DFT results

Calculations on the (001) surface of Ba4MnIr4Cu (P2/m) with r2SCAN meta-GGA yield a surface energy of 0.2 J/m2.
With r2SCAN+rVV10, we obtain for the (101) facet of orthorhombic SrZnO2 (Pnma, orthorhombic) a surface energy of 1.1 J/m2.
Calculations on the (100) facet of tetragonal GeS2 (I-42d, tetragonal) with r2SCAN+rVV10 yield a surface energy of 0.7 J/m2.
With r2SCAN meta-GGA, we obtain for the (01-12) facet of trigonal Rb3Sc8S12 (P-3m1, trigonal) a surface energy of 0.5 J/m2.
With r2SCAN+rVV10, we obtain for the (001) facet of triclinic Sc2Zr5S13 (P-1, triclinic) (remark: may be polar) a surface energy of 0.4 J/m2.
With r2SCAN meta-GGA, we obtain for the (0001) facet of trigonal ordered LiBa0.5Sr0.5P (P-3m1, trigonal) a surface energy of 0.8 J/m2.
Calculations on the (0001) facet of rhombohedral Pt2BP7F24 (R3m, rhombohedral) with r2SCAN+rVV10 yield a surface energy of 0.1 J/m2.
Calculations on the (112) facet of tetragonal WB with GGA-PBEsol yield a surface energy of 2.7 J/m2.
Calculations on the (10-13) facet of trigonal Zr2TiC2 (P-3m1, trigonal) with r2SCAN+rVV10 yield a surface energy of 2.0 J/m2.
Calculations on the (120) facet of tetragonal Sc3AsS3 (P4_1, tetragonal) with r2SCAN meta-GGA yield a surface energy of 0.7 J/m2.
Calculations on the (11-20) surface of Pt5Al6O12 (P-62m) with r2SCAN meta-GGA yield a surface energy of 1.4 J/m2.
Calculations on the (100) facet of monoclinic CoGaAl2O6 (P2/c, monoclinic) (nonmagnetic calculation) with r2SCAN meta-GGA yield a surface energy of 1.6 J/m2.